ordered AlP0.5As0.5 in #115, 67% unlike-species pairs, P-4m2 ordering | PET-OMAD-S (machine-learned potential) | relative energy vs. the P-4m2 ordering with 22% heteroatomic pairs: 0.291 meV atom⁻¹